DFT results

ThRhC2 [Amm2, No. 38]; r²SCAN; density 10.25 g/cm³; energy above competing phases 120 meV/atom; cohesive energy 7.03 eV/atom; states at Fermi level 0.44 per eV per atom
1T-tantalum ditelluride [P-3m1, No. 164]; r2SCAN+rVV10; density 8.83 g/cm³; energy above competing phases 39 meV/atom; cohesive energy 4.84 eV/atom; states at Fermi level 0.59 per eV per atom; vs expt.: TaTe2 (monoclinic, C2/m): density = 9.4 g/cm³ (298 K)
La2LuAl [P4/mmm, No. 123]; r²SCAN; density 6.85 g/cm³; cohesive energy 4.12 eV/atom; states at Fermi level 0.914 per eV per atom
Sc2Te9 [C2/m, No. 12], non-spin-polarized; r2SCAN+rVV10; density 5.80 g/cm³; cohesive energy 3.33 eV/atom; states at Fermi level 0.163 per eV per atom
NaTi2S4 [P2/m, No. 10]; r2SCAN+rVV10; density 2.96 g/cm³; cohesive energy 4.92 eV/atom; states at Fermi level 0.447 per eV per atom
ThAl3 [P6_3/mmc, No. 194]; r2SCAN+rVV10; density 6.17 g/cm³; energy above competing phases -35 meV/atom; cohesive energy 4.82 eV/atom; states at Fermi level 0.55 per eV per atom; vs expt.: density = 6.14 g/cm³ (hexagonal, powder, experimental density; X-ray density is identical)
WPt [P4/mmm, No. 123]; r²SCAN; density 20.58 g/cm³; energy above competing phases 97 meV/atom; cohesive energy 6.99 eV/atom; states at Fermi level 0.70 per eV per atom
BiZnSeBr3 [P3m1, No. 156]; r2SCAN+rVV10; density 5.79 g/cm³; energy above competing phases 62 meV/atom; cohesive energy 2.66 eV/atom
ferroelectric sodium nitrite; r2SCAN+rVV10; density 2.27 g/cm³; energy above competing phases 31 meV/atom; cohesive energy 3.88 eV/atom; vs expt.: density = 2.17 g/cm³ (293 K, from specific gravity)
Na4CuAu [I422, No. 97]; r²SCAN; density 4.04 g/cm³; cohesive energy 2.00 eV/atom; states at Fermi level 0.314 per eV per atom
Ti2CuBe2 [P4/mbm, No. 127]; r²SCAN; density 4.75 g/cm³; cohesive energy 4.33 eV/atom; states at Fermi level 0.572 per eV per atom
Li3Sn2Cl7 [Cm, No. 8]; PBEsol; density 3.33 g/cm³